Computed values

At the r2SCAN molecular dynamics level, the P PKA in cubic gallium(III) phosphide (F-43m, No. 216) (bonded to 4 Ga, 144-atom cell at 0 K, kicked about 3° off [111], 68° from pointing at a bonded neighbour, on a line that passes 2.0 Å from the Ga atom 4.0 Å ahead, one trajectory after a recoil of 11.9 eV) shows a t(E_pot,max) of 102.8 fs, a recoil atom displacement at peak potential energy of 3.94 Å, a closest approach between any two gallium atoms in the cell of 2.40 Å, a minimum Ga–P distance reached in the cell of 2.00 Å and a closest approach between any two phosphorus atoms in the cell of 2.01 Å.